Computed values

compound & space group & system & theory & volume per atom [A^3/atom] \\
\hline
HfTiTa6Si4 & Amm2 & - & r2SCAN+SOC & 16.2 \\
CaYSbS & R3m & - & r²SCAN & 27.0 \\
Ca2Ag2SeTeF2 & P4mm & - & DFT-LDA & 18.1 \\
NbWGeC3 & P3m1 & - & HSE & 12.8 \\
In2Ga2AsP3 & Pm & - & PET-OMat-S (machine-learned potential) & 24.3 \\
BaAgAu2Ga & I-4m2 & - & HSE & 24.3 \\
SnSi4Ge2C & Pm & +1% (001) biaxial strain & optPBE-vdW & 20.5 \\
YbPdCu4 & F-43m & - & optB88-vdW & 14.4 \\